{"formula": "Mg2O6SiTi", "sg": "Cm, No. 8", "case": "on the lattice of Mg2SiGeO6", "xc": "mBJ", "remark": "doubtful", "harmonic mean of the directional hole effective masses [m_0]": 4.746}
{"formula": "NTiW", "sg": "P3m1, No. 156", "xc": "GGA-PBEsol", "enthalpy of formation [eV/atom]": -0.92}